Simulation summary

r2SCAN+U run on potassium lanthanum cobalt oxide KLaCo2O5 (No. 123) finished: density = 5.33 g/cm^3, signed distance to the hull of all other phases (positive above) = 73 meV per atom
r2SCAN run on Fe-Be-Al compound FeBe4Al (No. 216), NSP calculation finished: density = 3.73 g/cm^3, cohesive energy (E_coh) = 4.07 eV atom⁻¹, density of states at the Fermi level = 0.61 per eV per atom
r2SCAN+U run on Cr2O3F (P1) finished: density = 4.79 g/cm^3, signed distance to the hull of all other phases (positive above) = 30 meV per atom, density of states at the Fermi level = 0.09 per eV per atom
r2SCAN run on thallium cobalt oxide Tl2Co3O8 (No. 166) finished: density = 8.11 g/cm^3, signed distance to the hull of all other phases (positive above) = 2 meV per atom, cohesive energy (E_coh) = 4.22 eV atom⁻¹, density of states at the Fermi level = 0.16 per eV per atom